DFT results

formula  symmetry  case  functional  result
Ti6NO2(11-20) slab  P-31m  5.1 Å film  r2SCAN+D3(BJ)  surface energy per unit area 3.15 J m⁻²
Ag3CuIn8  P422  Vac_In^{×} defect, 24-atom cell  BEEF-vdW  DOS within ~0.4 eV of E_F 0.412 states/eV per atom